Computed values

According to PET-OMAD-S (machine-learned potential), Zn4P2Sb3As3 [P1] has a formation energy per atom of 0.01 eV per atom.